Relaxed structures from a DFT study of the aqueous cleavage of the Si-Si bond of SiH(SiH3)2-SiH3 (a cluster model of silicon) by HF2⁻; no further explicit waters

They can include metastable forms and fragments. Learned potentials proposed many of the starting structures.

The reactants' complex (2 F, 11 H and 4 Si atoms, charge -1, singlet), relaxed in B3LYP-D4 in a continuum of water:
17
pbc="F F F"
Si 1.93 0.933 -1.11
Si 0.946 -0.553 0.415
Si -0.512 -2.018 -0.692
Si -0.191 0.631 2.088
F -3.41 1.013 -0.525
F -1.145 0.969 -0.823
H 3.414 0.778 -1.117
H 1.641 2.348 -0.758
H 1.459 0.685 -2.498
H 2.032 -1.358 1.056
H -0.559 -1.745 -2.152
H -1.892 -1.932 -0.148
H -0.067 -3.433 -0.529
H 0.406 0.363 3.429
H -0.118 2.099 1.865
H -1.621 0.234 2.163
H -2.313 0.986 -0.664

The products' complex (2 F, 11 H and 4 Si atoms, charge -1, singlet), relaxed in B3LYP-D4 in a continuum of water:
17
pbc="F F F"
Si 1.932 0.703 -0.713
Si 0.143 -0.41 -1.766
Si -1.324 -1.745 -0.495
Si -0.643 1.217 2.363
F 1.221 -1.857 -1.926
F -0.921 1.015 -1.668
H 2.581 -0.151 0.323
H 1.559 1.982 -0.04
H 3.009 1.045 -1.692
H 0.022 -0.382 -3.253
H -2.008 -2.762 -1.352
H -2.406 -0.993 0.206
H -0.596 -2.522 0.551
H -1.615 0.753 3.384
H -1.354 1.993 1.32
H 0.018 0.042 1.749
H 0.38 2.074 3.011

An intermediate (2 F, 11 H and 4 Si atoms, charge -1, singlet), relaxed in B3LYP-D4 in a continuum of water:
17
pbc="F F F"
Si -1.089 -1.2 1.677
Si 0.543 -0.048 0.463
Si 0.419 2.286 0.433
Si 1.475 -1.118 -1.394
F 1.89 -0.231 1.573
F -2.387 0.055 -2.145
H -0.65 -1.766 2.988
H -1.619 -2.339 0.875
H -2.245 -0.302 1.964
H -0.768 0.143 -0.615
H -0.932 2.734 0.879
H 1.412 3.004 1.287
H 0.603 2.794 -0.957
H 0.62 -2.267 -1.81
H 2.856 -1.654 -1.209
H 1.529 -0.182 -2.555
H -1.656 0.091 -1.456

An intermediate (2 F, 11 H and 4 Si atoms, charge -1, singlet), relaxed in B3LYP-D4 in a continuum of water:
17
pbc="F F F"
Si -0.715 -0.087 2.262
Si -1.379 -1.015 0.205
Si 0.354 -2.069 -0.989
Si 0.536 1.897 -0.989
F -2.472 -2.213 0.58
F 3.407 2.785 -1.002
H 0.761 -0.161 2.41
H -1.333 -0.847 3.385
H -1.136 1.333 2.376
H -2.177 -0.083 -0.626
H 0.084 -3.53 -1.101
H 0.482 -1.512 -2.36
H 1.646 -1.891 -0.278
H -0.512 2.763 -0.327
H 0.265 0.586 -0.253
H -0.154 1.587 -2.297
H 2.345 2.457 -0.997
